| Compound | Symmetry | Theory | Result |
|---|---|---|---|
| SnAg3Ba4 | Pmm2 | r2SCAN | states at Fermi level with spin-orbit coupling 0.66 per eV per atom |
| Zn6Au5Sc | Immm | r2SCAN | width of hyperbolic range 0.00 eV; mean interband ε2 from 800 to 2500 nm 57 |
| YLi2CsI6 | P1 | r²SCAN+rVV10 | electrons per atom (filled shells, Cs 5p) 6.0; band centre from the valence band top (filled shells, Cs 5p) -7.25 eV; electrons per atom (filled shells, Y 4d) 1.8; electrons per atom (filled shells, I 5p) 5.5; band centre from the valence band top (filled shells, I 5p) -1.27 eV |
| Ga2TeSe2 | Cc | r²SCAN+rVV10 | nearest neighbours (Ga–Se) 2.45 Å; nearest neighbours (Ga–Te) 2.53 Å |